short-circuited RhAl(110)/wurtzite AlN(0001)/RhAl(110) capacitor, 8 cation planes thick, CsCl-type RhAl strained to fit the film, abrupt single-domain model, polarized from bottom to top, with one N moved from the film's outermost layer into the electrode at the top interface, one per 83 Å², neutral cell, planes counted from the interface that the polarization points away from / r²SCAN+rVV10 (remark: not checked against measurements; the electrode is strained by up to 6.4%) / out-of-plane polar shift between the cation and anion sublattices at cation layer 7 0.59 angstrom / out-of-plane polar shift between the cation and anion sublattices at cation layer 8 0.64 angstrom
(0001)-oriented wurtzite-type Al<sub>0.67</sub>Sc<sub>0.33</sub>N between Ru(0001) electrodes at zero bias, 8 cation planes thick, ordered alloy with zigzag chains of the rarer cation, hcp Ru strained to fit the film, abrupt single-domain model, with 1/3 N removed for each outermost cation at its top interface, polarized toward the top interface, planes counted from the interface that the polarization points away from / r²SCAN+rVV10 (remark: not checked against measurements) / out-of-plane polar shift between the cation and anion sublattices at cation layer 7 0.48 angstrom